With PBEsol on HSE06 geometries, we obtain for Si on N's site next to Si on N's site in beta-Si3N4 in P63/m (charge +1, spin 1/2, on the N site with 3 Si at a mean 1.73 Å and the N site with 3 Si at a mean 1.73 Å, about C3 symmetry, nucleus: N with 3 Si at 1.72 to 1.74 Å, 3.15 Å from the atom with the most spin, mean of 6 alike) (remark: this charge is never the stable one) an isotropic hyperfine parameter A_iso of ¹⁴N of 1.17 MHz, an axial part b of the ¹⁴N hyperfine interaction (A∥ = a_iso + 2b) of 0.91 MHz, a quadrupolar coupling constant C_Q for nitrogen-14 of -1.97 MHz and a spin-up minus spin-down electron count in the atom's Voronoi cell of 0.016 electrons. Calculations on a C–N defect pair (C_Ge–N_Ge) in diamond-cubic germanium in Fd-3m, cubic (at the measured lattice, charge -2, spin 1/2, about C1 symmetry, nucleus: N with 1 C at 1.24 Å and 1 Ge at 1.86 Å, part of the defect, 4.2 Å from the atom with the most spin) with HSE06 hybrid DFT (remark: probably depends on the cell's size) yield an isotropic hyperfine parameter A_iso of ¹⁴N of 0.74 MHz, an axial part b of the ¹⁴N hyperfine interaction (A∥ = a_iso + 2b) of 0.02 MHz and a spin-up minus spin-down electron count in the atom's Voronoi cell of 0.001 electrons. Calculations on a N–N defect pair (N_O–N_O) in monoclinic IGZO in P2/m, monoclinic (Ga and Zn ordered in rows, charge -1, spin 1/2, on the O site with 2 Ga and 2 Zn at a mean 2.03 Å and the O site with 2 Ga and 2 Zn at a mean 2.03 Å, about C1 symmetry, nucleus: N with 2 Ga at 1.86 to 1.87 Å and 2 Zn at 1.94 to 2.07 Å, part of the defect, 3.32 Å from the atom with the most spin) with HSE06 hybrid DFT yield an isotropic hyperfine parameter A_iso of ¹⁴N of -0.37 MHz, an axial part b of the ¹⁴N hyperfine interaction (A∥ = a_iso + 2b) of 0.27 MHz, a quadrupolar coupling constant C_Q for nitrogen-14 of -1.68 MHz, a η_EFG of 0.50, a spin-up minus spin-down electron count in the atom's Voronoi cell of 0.003 electrons and a p-projected spin magnetization within the atom's PAW sphere of 0.002 electrons. Calculations on Mg on Al's site next to a vacancy of Al in wurtzite AlN in P63mc (charge 0, spin 1, about Cs symmetry, nucleus: N with 2 Al at 1.85 Å and 1 Mg at 2.02 Å, 3.5 Å from the atom with the most spin) with HSE06 hybrid DFT (remark: the ground state is unsure; may be spin-contaminated) yield an isotropic hyperfine parameter A_iso of ¹⁴N of -9.37 MHz, an axial part b of the ¹⁴N hyperfine interaction (A∥ = a_iso + 2b) of -17.8 MHz, a quadrupolar coupling constant C_Q for nitrogen-14 of 6.65 MHz, a η_EFG of 0.18, a spin-up minus spin-down electron count in the atom's Voronoi cell of -0.806 electrons and an atomic s spin population ρ_s (PAW sphere) of -0.017 electrons. With DD-PBE0 on HSE06 geometries, we obtain for a B–Si defect pair (B_N–Si_B) in h-boron nitride in P63/mmc, hexagonal (at the measured lattice, charge 0, spin 1/2, about Cs symmetry, nucleus: N with 3 B at 1.43 to 1.46 Å, 2.54 Å from the atom with the most spin, mean of 2 alike) an isotropic hyperfine parameter A_iso of ¹⁴N of 1.81 MHz, an axial part b of the ¹⁴N hyperfine interaction (A∥ = a_iso + 2b) of 1.32 MHz and a spin-up minus spin-down electron count in the atom's Voronoi cell of 0.024 electrons. With PBEsol on HSE06 geometries, we obtain for interstitial Mo (Mo_i) in wurtzite gallium nitride (charge +1, spin 1/2, about C3v symmetry, nucleus: N with 4 Ga at 1.93 to 2.07 Å and 1 Mo at 2.36 Å, 2.36 Å from the atom with the most spin, mean of 3 alike) an isotropic hyperfine parameter A_iso of ¹⁴N of -2.28 MHz, an axial part b of the ¹⁴N hyperfine interaction (A∥ = a_iso + 2b) of 0.52 MHz, a quadrupolar coupling constant C_Q for nitrogen-14 of 0.60 MHz and a spin-up minus spin-down electron count in the atom's Voronoi cell of 0.011 electrons. With DD-PBE0 on HSE06 geometries, we obtain for Co on Si's site in Si2N2O in Cmc21 (charge -1, spin 2, about C1 symmetry, nucleus: N with 2 Si at 1.68 Å and 1 Co at 1.88 Å, 1.88 Å from the atom with the most spin, mean of 2 alike) an isotropic hyperfine parameter A_iso of ¹⁴N of 8.29 MHz, an axial part b of the ¹⁴N hyperfine interaction (A∥ = a_iso + 2b) of -1.19 MHz, a quadrupolar coupling constant C_Q for nitrogen-14 of -1.37 MHz and a spin-up minus spin-down electron count in the atom's Voronoi cell of 0.173 electrons.